Cu4Cd2HfSnS8 (space group Amm2); vdW-DF (remark: doubtful: it includes the strain energy of another functional's geometry); enthalpy of mixing ΔH_mix from the I-42m end members Cu2CdSnS4 and Cu2CdHfS4: 0.629 meV per atom